Computed values

Formula; Symmetry; Case; Theory; Exciton binding energy (lowest direct state) [eV]; Photon energy of the first optically allowed exciton resonance [eV]; n_BSE(589 nm)
CdK2O4Ti; I-4; +3.38% shear strain between [001] and [110]; G0W0+BSE; 0.759; 4.275; 1.941